Calculated properties

Co3IrSi2 (space group Pmc21) by r2SCAN → E_f -0.36 eV per atom
Y6In2Al (space group #189) by r2SCAN → average Bader charge of Y 1.22 e, average Bader charge of In -2.33 e, average Bader charge of Al -2.67 e
Hf3CuAu2Al3 (space group P-62m) by r2SCAN → 3p orbital population per Al atom (occupied states) 2.6, centre of gravity of the occupied Al 3p states with respect to the Fermi energy -3.68 eV
Ti4CrAu3 (space group P4/mmm) by r2SCAN → total DOS at the Fermi energy calculated with SOC 0.68 per eV per atom
ScHfRh2 (space group P4/mmm) by r2SCAN → colour parameter L* 67, a* coordinate in CIELAB color space 9, b* value 8, C* value in CIELAB color space 12
TiCoNiSi (space group #216) by r2SCAN → Ti 3d PDOS at E_F (states/eV/Ti atom) 0.49, Co 3d PDOS at E_F (states/eV/Co atom) 0.38, Ni 3d PDOS at E_F (states/eV/Ni atom) 0.50, Si 3p PDOS at E_F (states/eV/Si atom) 0.11
C10H14Cl2N2O2Pd (space group #2) by r2SCAN+rVV10 → 2p orbital population per C atom (occupied states) 2.8, barycentre of the filled part of the C 2p band referenced to the valence band edge E_v -4.83 eV, 2p orbital population per O atom (occupied states) 4.0, barycentre of the filled part of the O 2p band referenced to the valence band edge E_v -5.71 eV, 3p orbital population per Cl atom (occupied states) 5.5, barycentre of the filled part of the Cl 3p band referenced to the valence band edge E_v -1.61 eV
Ba2IrAuN (space group P4/mmm) by r2SCAN+rVV10 → B_0 75 GPa